{"compound": "VO(H2PO2)2·H2O", "space_group": "C2/c, #15", "method": "r²SCAN+U+rVV10 shifted to the HSE06 gap", "refractive index n (λ → ∞)": 1.70, "ε_∞": 2.88, "refractive index at 589 nm": 1.72, "Δn(λ → ∞)": 0.140, "Δn(589 nm)": 0.149, "ν_d": 49}
{"compound": "CeYCl5", "space_group": "P21/m", "method": "r²SCAN+U shifted to the HSE06 gap", "refractive index n (λ → ∞)": 2.19, "ε_∞": 4.80, "refractive index at 589 nm": 1.91, "Δn(λ → ∞)": 0.495, "Δn(589 nm)": 0.554, "photon energy at which the direct absorption coefficient reaches 1 μm⁻¹ [eV]": 1.42}
{"compound": "AgSbP2S6", "space_group": "P-1", "method": "r²SCAN+rVV10 shifted to the HSE06 gap", "refractive index n (λ → ∞)": 2.73, "ε_∞": 7.47, "refractive index at 589 nm": 3.00, "Δn(λ → ∞)": 0.288, "Δn(589 nm)": 0.389, "photon energy at which the direct absorption coefficient reaches 1 μm⁻¹ [eV]": 2.45}
{"compound": "Na3VO4·3H2O", "space_group": "R3, #146", "method": "r²SCAN shifted to the HSE06 gap", "refractive index n (λ → ∞)": 1.68, "ε_∞": 2.83, "refractive index at 589 nm": 1.71, "Δn(λ → ∞)": 0.049, "Δn(589 nm)": 0.052, "ν_d": 35}
{"compound": "Mg3TeO6", "space_group": "P21/c, #14", "method": "r²SCAN shifted to the HSE06 gap", "refractive index n (λ → ∞)": 1.79, "ε_∞": 3.20, "refractive index at 589 nm": 1.81, "Δn(λ → ∞)": 0.023, "Δn(589 nm)": 0.025, "ν_d": 51}
{"compound": "SrSe2F10", "space_group": "C2/c, #15", "method": "r²SCAN+rVV10 shifted to the HSE06 gap", "refractive index n (λ → ∞)": 1.63, "ε_∞": 2.66, "refractive index at 589 nm": 1.65, "Δn(λ → ∞)": 0.111, "Δn(589 nm)": 0.118, "ν_d": 51}
{"compound": "NaGd2WO6", "space_group": "C2/m, #12", "method": "r²SCAN+U shifted to the HSE06 gap", "refractive index n (λ → ∞)": 2.14, "ε_∞": 4.58, "refractive index at 589 nm": 2.24, "Δn(λ → ∞)": 0.088, "Δn(589 nm)": 0.103, "photon energy at which the direct absorption coefficient reaches 1 μm⁻¹ [eV]": 2.44}
{"compound": "C8H6Br4", "space_group": "P-1, #2", "method": "r²SCAN+rVV10 shifted to the HSE06 gap", "refractive index n (λ → ∞)": 1.88, "ε_∞": 3.55, "refractive index at 589 nm": 1.94, "Δn(λ → ∞)": 0.071, "Δn(589 nm)": 0.085, "ν_d": 21}
{"compound": "Rb2PaF7", "space_group": "C2/c, #15", "method": "r²SCAN shifted to the HSE06 gap with spin–orbit coupling", "refractive index n (λ → ∞)": 1.55, "ε_∞": 2.39, "refractive index at 589 nm": 1.56, "Δn(λ → ∞)": 0.034, "Δn(589 nm)": 0.036, "ν_d": 60}
{"compound": "MgMnSb2S4Br2", "space_group": "C2/m, #12", "method": "r²SCAN+rVV10 shifted to the HSE06 gap", "refractive index n (λ → ∞)": 2.72, "ε_∞": 7.39, "refractive index at 589 nm": 2.98, "Δn(λ → ∞)": 0.351, "Δn(589 nm)": 0.496, "photon energy at which the direct absorption coefficient reaches 1 μm⁻¹ [eV]": 2.55}
{"compound": "Pb3Se2At2", "space_group": "C2/m", "method": "r²SCAN shifted to the HSE06 gap with spin–orbit coupling", "refractive index n (λ → ∞)": 3.68, "ε_∞": 13.5, "refractive index at 589 nm": 4.40, "Δn(λ → ∞)": 0.231, "Δn(589 nm)": 0.548, "photon energy at which the direct absorption coefficient reaches 1 μm⁻¹ [eV]": 0.89}
{"compound": "Sr4Bi2S", "space_group": "I4/mmm, #139", "method": "r²SCAN+rVV10 shifted to the HSE06 gap", "refractive index n (λ → ∞)": 3.05, "ε_∞": 9.27, "refractive index at 589 nm": 3.57, "Δn(λ → ∞)": 0.169, "Δn(589 nm)": 0.059, "photon energy at which the direct absorption coefficient reaches 1 μm⁻¹ [eV]": 1.13}
{"compound": "KLi2(OH)3", "space_group": "P21/m, #11", "method": "r²SCAN+rVV10 shifted to the HSE06 gap", "refractive index n (λ → ∞)": 1.54, "ε_∞": 2.37, "refractive index at 589 nm": 1.55, "Δn(λ → ∞)": 0.035, "Δn(589 nm)": 0.035, "ν_d": 66}
{"compound": "Li3CaCuN2", "space_group": "Imma, #74", "method": "r²SCAN shifted to the HSE06 gap", "refractive index n (λ → ∞)": 2.58, "ε_∞": 6.68, "refractive index at 589 nm": 2.52, "Δn(λ → ∞)": 0.709, "Δn(589 nm)": 0.010, "photon energy at which the direct absorption coefficient reaches 1 μm⁻¹ [eV]": 1.33}
{"compound": "Na4CeHo3S8", "space_group": "R-3m, #166", "method": "r²SCAN shifted to the HSE06 gap", "refractive index n (λ → ∞)": 2.06, "ε_∞": 4.24, "refractive index at 589 nm": 2.11, "Δn(λ → ∞)": 0.098, "Δn(589 nm)": 0.112, "ν_d": 25}
{"compound": "AgAsSe2", "space_group": "R-3, #148", "method": "r²SCAN+rVV10 shifted to the HSE06 gap", "refractive index n (λ → ∞)": 3.16, "ε_∞": 9.96, "refractive index at 589 nm": 3.72, "Δn(λ → ∞)": 0.421, "Δn(589 nm)": 0.582, "photon energy at which the direct absorption coefficient reaches 1 μm⁻¹ [eV]": 1.85}
{"compound": "AgAuF4", "space_group": "Immm, #71", "method": "r²SCAN+rVV10 shifted to the HSE06 gap", "refractive index n (λ → ∞)": 1.76, "ε_∞": 3.10, "refractive index at 589 nm": 1.80, "Δn(λ → ∞)": 0.218, "Δn(589 nm)": 0.243, "ν_d": 25}
{"compound": "CsCdScF6", "space_group": "Imma, #74", "method": "r²SCAN shifted to the HSE06 gap", "refractive index n (λ → ∞)": 1.47, "ε_∞": 2.16, "refractive index at 589 nm": 1.48, "Δn(λ → ∞)": 0.013, "Δn(589 nm)": 0.014, "ν_d": 74}
{"compound": "YAgOSe", "space_group": "P4/nmm, #129", "method": "r²SCAN shifted to the HSE06 gap", "refractive index n (λ → ∞)": 2.59, "ε_∞": 6.70, "refractive index at 589 nm": 2.87, "Δn(λ → ∞)": 0.045, "Δn(589 nm)": 0.061, "photon energy at which the direct absorption coefficient reaches 1 μm⁻¹ [eV]": 2.05}
{"compound": "CsNaOsO4", "space_group": "I-4, #82", "method": "r²SCAN shifted to the HSE06 gap", "refractive index n (λ → ∞)": 1.75, "ε_∞": 3.07, "refractive index at 589 nm": 1.83, "Δn(λ → ∞)": 0.191, "Δn(589 nm)": 0.213, "photon energy at which the direct absorption coefficient reaches 1 μm⁻¹ [eV]": 2.63}
{"compound": "Tl3ScSb2S6", "space_group": "C2/m, #12", "method": "r²SCAN+rVV10 shifted to the HSE06 gap", "refractive index n (λ → ∞)": 3.51, "ε_∞": 12.3, "refractive index at 589 nm": 4.59, "Δn(λ → ∞)": 0.048, "Δn(589 nm)": 0.138, "photon energy at which the direct absorption coefficient reaches 1 μm⁻¹ [eV]": 1.60}
{"compound": "NaAgCaCl4", "space_group": "Imma, #74", "method": "r²SCAN+rVV10 shifted to the HSE06 gap", "refractive index n (λ → ∞)": 1.69, "ε_∞": 2.85, "refractive index at 589 nm": 1.71, "Δn(λ → ∞)": 0.021, "Δn(589 nm)": 0.022, "ν_d": 42}
{"compound": "BaFe2(PO4)2", "space_group": "P3121", "method": "r²SCAN+U shifted to the HSE06 gap", "refractive index n (λ → ∞)": 1.64, "ε_∞": 2.69, "refractive index at 589 nm": 1.66, "Δn(λ → ∞)": 0.010, "Δn(589 nm)": 0.011, "ν_d": 50}
{"compound": "C13H19ClGeN2", "space_group": "P-1, #2", "method": "r²SCAN+rVV10 shifted to the HSE06 gap", "refractive index n (λ → ∞)": 1.90, "ε_∞": 3.63, "refractive index at 589 nm": 2.06, "Δn(λ → ∞)": 0.430, "Δn(589 nm)": 0.637, "ν_d": 5.4}